Simulation summary

Within r²SCAN, a gallium–nitrogen divacancy ($\mathrm{V_{Ga}}$–$\mathrm{V_{N}}$) in wurtzite GaN (charge 0, atom: Ga with 4 N at 1.86 to 2.00 Å, 3.1 Å from the defect) is found to have a ground-state q$_{Bader}$(Ga) of 1.62 e and a Δq$_{Bader}$(Ga) relative to the pristine bulk of 0.01 e.